First-principles data

SiO$_{2}$ on the {0001} faces of 4H-SiC (structural model 4), regular C-C bond with added 2 F (charge 0; 0.4 Å into the 4H-SiC from the interface at the Si face (0001) of 4H-SiC; nearest its centre are C at 1.2 Å, C at 1.2 Å and F at 1.3 Å) in a stack / PBEsol on HSE06 geometries (remark: atoms' shifts narrowly missed their lab check; one small model of the interface; a bond of the stack has broken; the named bond stays whole, and another breaks) / defect-induced initial-state Si 2p CLS of a single atom at 4.4 Å from the centre of the defect: 0.06 eV / defect-induced initial-state O 1s CLS of a single atom at 4.4 Å from the centre of the defect: 0.02 eV
AlInP$_{2}$ (P-4m2, tetragonal), Rh substituting for In / r2SCAN with HSE06 band edges (remark: less sure for a partly filled d or f shell) / (+/0) level relative to the valence band maximum: 0.70 eV / (+/0) level's depth below the conduction band minimum: 1.57 eV / (0/-) level relative to the valence band maximum: 1.27 eV / (0/-) level's depth below the conduction band minimum: 1.00 eV / (-/2-) level relative to the valence band maximum: 1.88 eV / (-/2-) level's depth below the conduction band minimum: 0.39 eV
protolytic elimination of C$_{2}$H$_{6}$ from Ga(C$_{2}$H$_{5}$)(OH)$_{2}$ + H$_{2}$O to form Ga(OH)$_{3}$ in the gas phase / ωB97X-D3(BJ) / reaction entropy change ΔS at 298 K and a pressure of 1 bar: -11.2 J/(mol K) / ΔZPVE from reactants to products: 5.5 kJ mol⁻¹
CHCNH$_{2}$* → CHCNH* + H* on η2-CuAl(001) (Al/Cu-terminated, axis convention b < c < a) / optB88-vdW//rev-vdW-DF2 (remark: not checked against measurements) / ΔE$_{rxn}$ (species adsorbed separately): 0.03 eV
F-terminated Si(100)-(2×1) (one F per dimer atom), O atom (in CH2O2; bonded to H and C) of reacted HCOOH (inserted into a surface Si-Si bond), adsorbed at an areal density of 0.85/nm² / r2SCAN ΔSCF on r2SCAN+rVV10 geometries (remark: other products may be lower) / E$_{B}$(O 1s) (adsorbate-free surface E$_{vac}$ = 0, calibrated to one experimental line): 539.33 eV
RuSi (Pm-3m, cubic), under uniaxial tension along [211], all other stress components relaxed / r2SCAN (remark: past the first instability in r2SCAN) / interatomic distance of the most elongated Ru-Si neighbor pair at 22.5% strain in tension: 3.115 Å / interatomic distance of the most elongated Ru-Si neighbor pair at 25% strain in tension: 3.182 Å / interatomic distance of the most elongated Ru-Si neighbor pair at 27.5% strain in tension: 3.249 Å
(Na, Nb) co-substituted perovskite CaTiO$_{3}$ (4 Na on Ca sites and 4 Nb on Ti sites per 8 formula units), one SQS realization, zero-stress geometry, s.g. P1, a ≤ b ≤ c in pseudocubic notation / LDA (remark: the same calculation in PBEsol on the r2SCAN+rVV10 structure missed its lab check) / optical relative permittivity parallel to a: 6.08 / high-frequency dielectric constant along b: 6.03 / high-frequency dielectric constant along c: 5.92
zincblende AsGa, H–vacancy defect pair (H$_\text{i}$–Vac$_\text{As}$), spin moment 0 μB at q = 0, 1 μB at q = -1, metastable structure at q = 0 and -1 / HISS (remark: one charge is never the lowest (negative U); other motions may carry the capture; from an extrapolated curve; such barriers missed their lab check, and real ones can be far lower) / Marcus barrier for valence-band hole capture by the -1 charge state: 0.47 eV
O$_{3}$W (P2$_{1}$/c, monoclinic), Pd substituting for W, using elemental reference phases for the atomic chemical potentials / rev-vdW-DF2 with HSE06 band edges (remark: not checked against measurements) / formation energy with the Fermi level at midgap: 10.04 eV / ground-state defect charge for E$_{F}$ − E$_{V}$ = E$_{g}$/2: -2 e
initially bare Rh(111), after adsorbing 24.1 O per nm², removal of one surface atom as Rh(g), 0.75 nm² cell / r2SCAN+rVV10 (remark: not checked against measurements; a rebuilt layer, which a real surface needn't reach; an upper bound; r2SCAN+rVV10's magnetism here may be an artefact) / E$_{removal}$ (easiest site found, any ligands from the surface): 6.79 eV
Zn2SnO4 (P4122), Re on Zn's site, on the 4a site with 6 O neighbours at a mean 2.13 Å / r2SCAN (remark: the spin is unsure) / N$_{unpaired}$ (q = +4): 1 / N$_{unpaired}$ (q = +3): 2 / N$_{unpaired}$ (q = +2): 3 / μ_Re in the PAW sphere at defect charge state q = +4: 0.82 Bohr magnetons / μ_Re in the PAW sphere at defect charge state q = +3: 1.64 Bohr magnetons / μ_Re in the PAW sphere at defect charge state q = +2: 2.51 Bohr magnetons
unmodified iridium (111), ordered monolayer of the phosphonic acid C2H7O3P (R-PO(OH)2 → RPO3H* + ½ H2, R = ethyl) / BEEF-vdW on rev-vdW-DF2 geometries (remark: this kind of calculation missed its lab check) / molecular areal density of lowest energy per molecule (candidates 3.93, 4.49 and 5.24): 3.93 molecules/nm²
amorphous mixed oxide of indium, gallium and zinc in the atomic proportions 2:1:1, O atom (bonded to 2 In and 1 Ga; 3.61 Å from the defect) at an O vacancy holding one H (charge +1; as H on metal; the missing O was bonded to 3 In; nearest metals In at 1.9 Å, In at 2.1 Å, In at 2.3 Å, In at 3.1 Å and Ga at 3.3 Å) / LAK on r2SCAN geometries (remark: such values missed their lab check; a learned potential made the glass) / electric quadrupole coupling constant C_Q of the O-17 nucleus: 5.12 MHz
CaF2 (Fm-3m), O on F's site next to a vacancy of F, in its lowest form at each charge / HSE06 (remark: the supercell may bias an open shell's anisotropy; not checked against measurements) / ε(0/-1) − E$_{VBM}$ at ΔV/V = -1.5% (hydrostatic): 8.270 eV / ε(0/-1) − E$_{VBM}$ at ΔV/V = +1.5% (hydrostatic): 8.190 eV / ε(0/-1) − E$_{VBM}$ at -2% (001) biaxial strain, lowest-energy orientation: 8.259 eV / ε(0/-1) − E$_{VBM}$ at +2% (001) biaxial strain, lowest-energy orientation: 8.054 eV / defect level E(0/-1) − E$_{v}$ in the most stable orientation, uniaxially stressed along [110] to -1% strain: 8.234 eV / defect level E(0/-1) − E$_{v}$ in the most stable orientation, uniaxially stressed along [110] to +1% strain: 8.206 eV
homogeneous gas reaction in which YCl$_{3}$ and Al(C$_{2}$H$_{5}$)$_{3}$ swap ligands to yield Y(C$_{2}$H$_{5}$)Cl$_{2}$ and Al(C$_{2}$H$_{5}$)$_{2}$Cl / ωB97X-D3(BJ) / reaction entropy change ΔS at 298 K and a pressure of 1 bar: 14.2 J/(mol K) / ΔZPVE from reactants to products: -1.9 kJ mol⁻¹
bare Pd(111), ordered monolayer of the phosphonic acid C8H19O3P (R-PO(OH)2 → RPO3H* + ½ H2, R = octyl), 4.36 molecules per nm², 2 per cell / optB88-vdW on rev-vdW-DF2 geometries (remark: not checked against measurements; r2SCAN+rVV10's magnetism here may be an artefact; noisy by about 0.05 eV) / work function Φ of the uncoated substrate: 5.58 eV
amorphous phase of GeO$_{2}$, reaction Ge-O + HCl → Ge-Cl + H-O of one molecule with one Ge-O bond, scission of a representative 1.74 Å bond, with 4 O around the attacked germanium and 2 Ge subtending 127° at the leaving oxygen / r2SCAN on r2SCAN+rVV10 geometries (remark: barely checked against measurements; a learned potential made the glass; other bonds change too; probably about 0.2 eV too low, to judge by coupled cluster on molecules; the attacked bond doesn't fully break; a higher saddle may lie on the way) / relative TS energy ΔE$_{TS}$ (w.r.t. the gas-phase reactant and guest-free glass): 0.87 eV / barrier height from the molecule's lowest-energy configuration adjacent to the bond: 1.07 eV
CTa (Fm-3m, cubic), Ga diffusing by the vacancy mechanism, occupying the C lattice site, associated with a missing C atom / PBEsol on r2SCAN geometries (remark: the same calculation in r2SCAN missed its lab check) / diffusion activation energy at constant vacancy concentration: 3.35 eV
wurtzite GaN, Li–As defect pair (Li$_\text{Ga}$–As$_\text{N}$), lowest-energy structure taken separately for each charge / HSE06 (remark: not checked against measurements) / minimum principal component of the elastic dipole tensor for q = 0 (positive = expansive): -3.6 eV / intermediate eigenvalue of the elastic dipole tensor in charge state 0 (positive for lattice expansion): 17.8 eV / largest principal value of the elastic dipole tensor in charge state 0 (positive for lattice expansion): 21.4 eV
Hf$_{0.5}$Zr$_{0.5}$O$_{2}$ + 12.5 at.% Y (cation basis), orthorhombic Pbca, antipolar, with 3.12% of O sites empty to balance the dopant charge, on a (111) polar-phase template at -2% epitaxial strain, in its own energetically favored orientation, one Hf$_{14}$Zr$_{14}$Y$_{4}$O$_{62}$ quasirandom configuration / PBEsol (remark: not checked against measurements) / calculated band-gap energy (counting any defect levels): 3.86 eV
gaseous PCl4, name: phosphorus tetrachloride / binary-encounter-Bethe (BEB) theory on Hartree-Fock orbitals with an ωB97M-V threshold (remark: this method missed its lab check) / maximum of the total ionization cross section σ$_{ion}$(E) for electron collisions: 14.8 Å²
single interstitial Ga atom in a-LaAlO$_{3}$, total charge +3, sample mean over the set of cells / DD-PBE0 on r2SCAN geometries (remark: not checked against measurements; a learned potential made the glass; a lower path may be missing; the glass settles at the lowest site, which raises the barrier) / ΔE‡ for 10 Å migration from the lowest-energy site: 3.52 eV
the reaction SiH3Cl* → SiH3* + Cl* on Si-terminated NbSi2(10-12) precovered with 3.9 N(CH3)2 per nm², 1.53 nm² cell / RPBE//rev-vdW-DF2 (remark: the surface itself rearranges; the layer rearranges into a higher form than its reference, and a lower one may exist; only an estimate, as no saddle converged) / transition-state energy relative to the separately adsorbed products: 0.70 eV
amorphous InGaZnO4 with 6.9 OH per nm², band of the antisymmetric C-H stretch of CH3 bonded to Al (4 modes per cell) at the reacting site after the step O-H* + AlMe3 → O-AlMe2* + CH4, 1.2 nm² cell / PBEsol (remark: one small patch, and a learned potential made the glass; the product may have lower forms) / mean internuclear distance r of the bonds taking part in the stretch: 1.107 Å
CHCHNH adsorbed on CoSi$_{2}$(110) exposing both Co and Si atoms / rev-vdW-DF2 / C-N bond length of the adsorbed species: 1.40 Å / N-H bond length of the adsorbed species: 1.03 Å
amorphous mixed oxide of indium, gallium and zinc in the atomic proportions 1:4:1, O atom (bonded to 1 In, 1 Ga and 1 Zn; 3.33 Å from the defect) at interstitial H (charge -1; as H on metal; nearest metals In at 1.9 Å, Ga at 1.9 Å, Zn at 2.6 Å, Ga at 2.8 Å and Zn at 3.1 Å) / r2SCAN (remark: not checked against measurements; a learned potential made the glass; usually not the lowest form at this charge; includes a lasting rearrangement of the glass; without the cell's charged background, about 0.2 eV higher per unit of positive charge; with the core hole its sign may differ) / initial-state O 1s core-level shift (CLS) from the mean O binding energy in the defect-free film: -0.29 eV / O 1s BE shift (initial state only, same atom, defective minus pristine): 0.05 eV
wurtzite AlN (P63mc), Be on Al's site next to Sc on Al's site, charge 0, spin 1/2, about C1 symmetry, nucleus: Sc with 4 N at 2.04 to 2.08 Å, part of the defect, 3.78 Å from the atom with the most spin / HSE06 / Voronoi spin population of the atom: -0.001 electrons / N$_{d}$↑ − N$_{d}$↓ in the atom's PAW sphere: -0.001 electrons
hexagonal La$_{2}$O$_{3}$ (P-3m1, trigonal), O–Si defect pair (O$_\text{i}$–Si$_\text{La}$), charge +2, spin 1/2, about Cs symmetry, nucleus: O with 4 La at 2.34 to 2.41 Å and 1 O at 2.58 Å, 2.58 Å from the atom with the most spin / HSE06 / ¹⁷O HFC principal value A$_{ii}$ (lowest in magnitude): -0.24 MHz / principal component of A(¹⁷O) with the second-largest magnitude: -0.35 MHz / principal component of A(¹⁷O) with the largest absolute value: -17.3 MHz / core-polarization contribution to the ¹⁷O isotropic hyperfine coupling constant: 4.57 MHz
reaction in which H$_{2}$SO$_{5}$ in water oxidizes the germanium–silicon bond of the SiGe model cluster GeH$_{3}$-SiH$_{3}$, microsolvated by 3 additional waters, 1 M etchant with its components preassociated, oxidation in a single step / PBE0-D3(BJ)/SMD//B3LYP-D4 (remark: this method missed its lab check) / Gibbs energy change ΔG for forming the prereaction complex from the separated reactants at 25 °C: 28.7 kJ mol⁻¹ / Gibbs energy barrier ΔG‡ from separated reactants, new Ge-O and Si-O bonds, cleaved Ge-Si and O-O bonds and 2 H transfers, 25 °C: 114.9 kJ mol⁻¹ / Gibbs free energy of the product complex relative to the separated reactants at 25 °C: -410.6 kJ mol⁻¹
dangling bond of O3≡Si• type near the SiO$_{2}$/Si$_{0.75}$Ge$_{0.25}$(001) interface (Si$_{0.75}$Ge$_{0.25}$ strained to Si), 3.6 Å into the amorphous SiO2 from interface 2, total charge 0, reaction: Si-H + NH3 → Si-NH2 + H2 / r2SCAN (remark: one path at one site in one model; not checked against measurements) / E(TS) w.r.t. isolated passivated site (q = 0) + gas-phase NH$_{3}$: 1.39 eV
(101)-oriented alpha-cristobalite SiO$_{2}$ with 4.9 Q3 Si-OH surface sites per nm², band of the bend of OH bonded to Hf (the higher in wavenumber of 2 such; one mode per cell) at the reacting site after the step Hf-O-H* + SiMe3(NMe2) → Hf-O-SiMe3* + HNMe2 (earlier: HfCl4 binds at O-H and loses Cl as HCl, then H2O replaces the grafted group's Cl with OH, releasing HCl (three times)), 1.6 nm² surface cell / r2SCAN+rVV10 (remark: not checked against measurements; the product may have lower forms; less sure, as it couples to atoms that were held) / per-cell infrared absorption intensity for light polarized normal to the surface: 1.8 km/mol
alpha-Al2O3 (R-3c), C on O's site next to Mg on Al's site, charge +1, atom: O with 1 C at 1.59 Å, 2 Al at 1.87 to 1.98 Å and 1 Mg at 2.04 Å, 1.6 Å from the defect / r2SCAN ΔSCF (remark: such values missed their lab check) / O 1s core-level shift relative to the perfect crystal: 1.48 eV / initial-state contribution to the O 1s core-level shift relative to the perfect crystal: 1.98 eV / final-state term of the O 1s CLS (referenced to the defect-free bulk): -0.50 eV